First-principles data

| crystal | space group | case | method | remark | log10 of the vacancy-to-host-atom ratio at which half of the hydrogen is trapped at 100 °C | log10 of the vacancy-to-host-atom ratio at which half of the hydrogen is trapped at 400 °C | log10 of the vacancy-to-host-atom ratio at which half of the hydrogen is trapped at 800 °C |
|---|---|---|---|---|---|---|---|
| NbAl3 | I4/mmm | H trapped at a vacancy of Al, the lowest of the inequivalent Al sites | PBEsol on rescaled r2SCAN geometries | not checked against measurements; it has a very soft mode at the vacancy, so its vibrations are rough | -13.1 | -7.8 | -5.4 |
| TiSi | Pnma | H trapped at a vacancy of Si | RPBE on rescaled r2SCAN geometries | not checked against measurements | -14.7 | -8.3 | -5.3 |
| V₂AlC | P6₃/mmc | H bound to the Al vacancy | PBEsol on rescaled r2SCAN geometries | not checked against measurements | -14.0 | -7.9 | -5.1 |
| TiB₂ | P6/mmm | H bound to the Ti vacancy | PBEsol on rescaled r2SCAN geometries | not checked against measurements | -17.5 | -10.2 | -6.8 |
| RuO₂ | P4₂/mnm | H bound to the Ru vacancy | PBEsol on rescaled r2SCAN geometries | not checked against measurements; run without spin, though r2SCAN would give the crystal moments; it has a very soft mode at the vacancy, so its vibrations are rough | -17.8 | -10.3 | -6.8 |
| Mo₃Si | Pm3̄n | H bound to the Si vacancy | PBEsol on rescaled r2SCAN geometries | not checked against measurements | -20.9 | -11.9 | -7.7 |
| TiAlN₂ | I4₁/amd | H bound to the Ti vacancy | PBEsol on rescaled r2SCAN geometries | not checked against measurements; the lone vacancy reconstructs, with one Al atom moved from its own site to a site of Ti | -28.8 | -15.9 | -9.8 |
| Ag | Fm3̄m | H at a vacancy trap site | RPBE on rescaled r2SCAN geometries | not checked against measurements | -3.2 | -2.0 | -1.5 |